First-principles data

PBEsol on rescaled r2SCAN geometries gives an isolated 1 nm thick (0001) slab of Cu2Al3 [P-3m1] (10 atomic layers thick, terminated on each side by Al 0.95 Å above the next Cu plane before relaxation, current in the [11-20] direction at 300 K) (remark: not checked against measurements) a conductance per unit width in the ballistic limit of 10.5 G₀/nm, a ballistic conductance per unit cross-sectional area of 0.814 ×10¹⁵ S/m², a per-area ballistic conductance ratio (G/A)/(G/A)_bulk of 1.40 and a ratio of electrical conductivity to that of the bulk for a common constant relaxation time of 1.18.